First-principles data

We ran PBE on SnBi₂CaO₆ (R3̄) and found that its unit-cell parameter a is 6.099 angstrom, its c lattice constant is 14.50 angstrom, its ρ_calc is 7.173 g/cc, its average nearest-neighbor distance ⟨dNN⟩ is 2.174 angstrom, its minimum first-shell distance around O is 2.103 angstrom and its longest O bond length in the first coordination shell is 2.500 angstrom.